Computed values

trigonal SnHf<sub>2</sub>S<sub>6</sub> in P-3m1 by PBE+D3(BJ) -> volume 21.9 Å³/atom